{"compound": "I atom transfer from adsorbed Al(CH2CHCH2)I2 to the Al-terminated NiAl(100) surface, leaving Al(CH2CHCH2)I*", "method": "RPBE//rev-vdW-DF2", "remark": "this method puts whole depositions too far uphill", "energy change of the surface reaction, each species adsorbed on its own [eV]": -0.22}
{"compound": "interstitial oxygen near the interface of SiO2 on Si3N4", "system": "1.4 Å into the amorphous Si3N4 from interface 2, bonded to 2 Si at charge +2, bonded to 2 Si at charge -2", "method": "DFT-r2SCAN", "remark": "one site in one model; the glass itself may hold the carrier; its depth differs with its charge; the same calculation in HSE06 missed its lab check", "E(0/-2) − EV, with EV of amorphous Si3N4 [eV]": 0.65}
{"compound": "gas-phase dissociative ionization e⁻ + Cu(acac)(NMe3) → Cu(acac) + NMe3⁺ + 2 e⁻", "system": "acac: acetylacetonato", "method": "ωB97M-V//ωB97X-D3(BJ)", "remark": "not checked against measurements", "thermochemical threshold Eth(0 K) [eV]": 8.99}
{"compound": "Ni adatom on Ni/Si-terminated δ-Ni2Si(101)", "system": "ideal cut, lowest-energy termination", "method": "RPBE + transition-state theory with r²SCAN vibrations", "remark": "the same calculation in r2SCAN missed its lab check on pure metals' adatoms; uses lower magnetic states in which it wasn't relaxed", "log₁₀(D∥ / cm² s⁻¹) of the defect at 300 °C, parallel to [010]": -8.6, "log10 of the mass-transfer surface diffusivity δs·Ds in cm^3/s along [010] at 100 °C, stoichiometric composition": -26.3, "log10 of the mass-transfer surface diffusivity δs·Ds in cm^3/s along [010] at 300 °C, stoichiometric composition": -20.8, "log10 of the mass-transfer surface diffusivity δs·Ds in cm^3/s along [010] at 400 °C, stoichiometric composition": -19.3}
{"compound": "hexagonal GeO2", "system": "complex of N at the O position and Hf at the Ge position, charge +1, spin 1, about C1 symmetry, nucleus: O with 1 Ge at 1.73 Å and 1 Hf at 1.92 Å, 2.82 Å from the atom with the most spin", "method": "DFT-HSE06", "¹⁷O A-tensor eigenvalue of smallest magnitude [MHz]": -2.47, "¹⁷O A-tensor eigenvalue of intermediate magnitude [MHz]": -2.64, "¹⁷O HFC principal value Aii (greatest in magnitude) [MHz]": -8.83, "core-polarization contribution to the ¹⁷O isotropic hyperfine coupling constant [MHz]": 1.66}
{"compound": "Al3N4Y", "space_group": "Cm, monoclinic", "system": "Cd at the Y position, an ordered alloy", "method": "r²SCAN with HSE06 band edges", "remark": "this method missed its lab check on levels", "zero-phonon energy for electron capture at a centre of charge 0 [eV]": 2.49, "reorganization energy for electron capture by the q = 0 defect [eV]": 0.52, "mean phonon energy Eph for capture of an electron by the 0 charge state [meV]": 70, "lower bound on the Huang–Rhys factor S for electron capture in charge state 0": 7.4, "classical barrier for nonradiative electron capture in the 0 charge state [eV]": 1.87, "luminescence band width at 300 K for capture of an electron by the defect with charge 0 [eV]": 0.48}
{"compound": "gaseous Mn(SiH3)(CO)5⁻", "system": "doublet, anion of: pentacarbonyl(silyl)manganese", "method": "ωB97X-D3(BJ)", "ZPVE [eV]": 1.818}
{"compound": "reaction Rh(hfac)(CO)2* + H* → Rh(CO)2* + Hhfac* on Rh(211)", "system": "Hhfac: hexafluoroacetylacetone (enol), hfac: hexafluoroacetylacetonate", "method": "harmonic transition-state theory on rev-vdW-DF2", "remark": "this method missed its lab check on barriers; only an estimate, as no saddle converged", "200 °C forward rate constant per site at unit coverages, log10(k/s⁻¹)": 4.4, "300 °C forward rate constant per site at unit coverages, log10(k/s⁻¹)": 5.9, "400 °C forward rate constant per site at unit coverages, log10(k/s⁻¹)": 7.0, "log10(k_rev/s⁻¹) at 300 °C, per site at unit coverages": 5.2}
{"compound": "Ti2AlN", "space_group": "P63/mmc", "system": "MAX-phase structure, in tension along [2-1-10], other stresses relaxed", "method": "DFT-r2SCAN", "strain energy at 1% tensile strain [meV/atom]": 1.2, "strain energy at 2.5% tensile strain [meV/atom]": 7.4, "strain energy at 5% tensile strain [meV/atom]": 27.6, "strain energy at 7.5% tensile strain [meV/atom]": 58.0, "strain energy at 10% tensile strain [meV/atom]": 96.4, "strain energy at 12.5% tensile strain [meV/atom]": 141.5}
{"compound": "H-decorated Al_Si near the (001) Si–SiO2 interface", "system": "3.6 Å into the Si from interface 1", "method": "DFT-HSE06", "remark": "one site in one model; the passivant doesn't stay bonded at the defect", "total spin magnetization in charge state -2 [Bohr magnetons]": 0.00}
{"compound": "amorphous InGaZnO_x (In/Ga/Zn molar ratio 1/2/1)", "system": "Zn atom (bonded to 4 O at 1.88 to 2.17 Å), defect-free, quenched sample 7", "method": "DFT-r2SCAN", "remark": "such values missed their lab check; a learned potential made the glass", "⁶⁷Zn NMR quadrupolar coupling parameter C_Q [MHz]": -36.7, "electric field gradient asymmetry parameter": 0.12}
{"compound": "B4 OZn", "system": "La at the Zn position, charge +1", "method": "r²SCAN + T-matrix", "remark": "not checked against measurements; the defect's scattering is probably a little low; a charged defect's resonance can depend on the cell's size", "lowest resonant phonon-scattering frequency, sharp or broad, from the scattering phase shifts [THz]": 1.6}
{"compound": "product complex (PC) for the ligand exchange PtF6(g) + SiH2Cl2(g) → PtHF5(g) + SiHCl2F(g)", "system": "triplet", "method": "PW6B95-D3(BJ)//ωB97X-D3(BJ)", "remark": "not checked against measurements; strong spin-orbit coupling is left out", "298 K enthalpy referenced to the isolated reactants [kJ mol⁻¹]": -236.0}
{"compound": "HfO4Si", "space_group": "I41/amd, tetragonal", "system": "Gd at the Si position", "method": "DFT-r2SCAN", "minimum Gd–O interatomic distance in charge state 0 [Å]": 2.05, "off-centre displacement of the Gd atom at charge 0 [Å]": 0.61, "minimum Gd–O interatomic distance in charge state -1 [Å]": 2.06, "off-centre displacement of the Gd atom at charge -1 [Å]": 0.55}
{"compound": "zinc blende Ge0.5Si0.5", "space_group": "F-43m, cubic", "system": "Co at the Si position, ordered model, neutral, 1 unpaired electron, 1e20 defects/cm³, 300 K, relaxation-time approximation", "method": "r²SCAN + T-matrix and Boltzmann transport", "remark": "this method missed its lab check; leaves out scattering by the defect's spin or reorientation; rough, as its electronic state depends on the k-points; the real, disordered material conducts heat much less well", "vibrational frequency below which modes carry 50% of the phonon heat flux [THz]": 2.2, "phonon mean free path at 50% cumulative thermal conductivity [nm]": 100}
{"compound": "alpha-As2Te3", "space_group": "C2/m", "system": "Bi on As's site, on the 4i site with 3 Te neighbours at a mean 2.67 Å", "method": "DD-RSH-CAM", "remark": "this method missed its lab check", "only stable charge state q [e]": 0.00}
{"compound": "β-Si3N4(0001) with 6.0 NH2 and 6.0 NH per nm²", "system": "Si atom (in H5N2Si; bonded to 2 H and N, and to N of the surface) of the adsorbed product of the step N-SiH2Cl* + N2H4 → N-SiH2(NHNH2)* + HCl (earlier: SiH2Cl2 binds at N-H and loses Cl as HCl), coverage 0.67 per nm²", "method": "PBEsol ΔSCF on r²SCAN+rVV10 geometries", "remark": "its lab check passed, but had no case like this; the product may have lower forms", "binding energy Eb of the silicon 2p3/2 level with respect to the vacuum level of the surface without adsorbates (calibrated to one measured line) [eV]": 105.13, "Si 2p3/2 core-level shift with respect to the substrate line [eV]": 0.58}
{"compound": "diamond cubic Si", "system": "complex of a substitutional S impurity and a substitutional N impurity, net spin 0 μB at charge +1 and 1 μB at charge 0", "method": "DFT-r2SCAN", "remark": "depends on the cell's size; such values missed their lab check", "emission bandwidth at 0 K for hole capture by a center of charge 0 [eV]": 0.05}
{"compound": "hydroxylated monoclinic HfO2(-111), with 2.3 terminal OH and 2.3 bridging OH per nm²", "system": "surface O atom (bonded to 2 Hf, and to Ir of the adsorbate; 0.7 Å below the adsorbate-free surface's top heavy atom) beside the adsorbed product of the step O-H* + Ir(acac)3 → O-Ir(acac)2* + Hacac, coverage 0.76 per nm²", "method": "r²SCAN+rVV10", "remark": "the product may have lower forms", "length of the shortest oxygen–hafnium bond [Å]": 2.01, "longest O-Hf bond distance [Å]": 2.10, "surface–adsorbate O–Ir bond length [Å]": 2.00}
{"compound": "Zn on In's site with added H near the interface of amorphous HfO2 on amorphous In2O3", "system": "3.1 Å into the amorphous In2O3 from interface 1", "method": "HISS", "remark": "one site in one model; its depth differs with its charge; not checked against measurements", "energy required to remove the H atom to a free atom, with the Fermi level at the CBM of amorphous In2O3 [eV]": 4.20}
{"compound": "hydrolysis of the Ga–P bond in the GaP cluster model Ga(OH)2(H2O)-PH2 by H2O in aqueous solution", "system": "6 further explicit waters, in pure water, hydrolysis", "method": "r²SCAN-D4/SMD//B3LYP-D4", "remark": "this method missed its lab check; in ωB97M-V/SMD it lies below a neighboring minimum, so is no barrier from that side; includes the metal's uptake of water; the metal may hold too few waters", "Gibbs free energy of TS2 (Ga–P bond cleavage) relative to the separated reactants at 25 °C [kJ mol⁻¹]": -14.1}
{"compound": "amorphous In-Zn oxide (In:Zn = 2:1)", "system": "O atom (bonded to 2 In and 1 Zn; to 2 In and 2 Zn without the defect; 3.06 Å from the defect) at an O vacancy holding one H (charge +1; as H on metal; the missing O was bonded to 3 In and 1 Zn; nearest metals In at 1.9 Å, In at 2.3 Å, In at 2.3 Å, Zn at 2.7 Å and In at 3.3 Å)", "method": "HSE06 on r²SCAN geometries", "remark": "such values missed their lab check; a learned potential made the glass", "NQCC C_Q for ¹⁷O [MHz]": 5.61}
{"compound": "C", "space_group": "Fd-3m", "system": "Ge on C's site next to a vacancy of C, charge -1, spin 1/2, about C2h symmetry, nucleus: Ge with 6 C at 2.00 to 2.02 Å, part of the defect, 2.02 Å from the atom with the most spin", "method": "DFT-HSE06", "⁷³Ge quadrupolar coupling constant [MHz]": 20.9, "asymmetry parameter η": 0.63, "Voronoi atomic spin population ρ [electrons]": -0.009, "s-orbital spin population in the atom's PAW sphere [electrons]": -0.015, "l = 1 component of the spin population in the atom's PAW sphere [electrons]": -0.042, "Nd↑ − Nd↓ in the atom's PAW sphere [electrons]": 0.053}
{"compound": "stibnite Sb2S3", "space_group": "Pnma", "system": "Ir on Sb's site, on the 4c site with 5 S neighbours at a mean 2.70 Å", "method": "DD-RSH-CAM", "remark": "this charge state isn't settled", "minimum Ir–S interatomic distance in charge state +1 [Å]": 2.32, "off-centre displacement of the Ir atom at charge +1 [Å]": 0.42, "minimum Ir–S interatomic distance in charge state 0 [Å]": 2.30, "off-centre displacement of the Ir atom at charge 0 [Å]": 0.36, "minimum Ir–S interatomic distance in charge state -2 [Å]": 2.32, "off-centre displacement of the Ir atom at charge -2 [Å]": 0.38}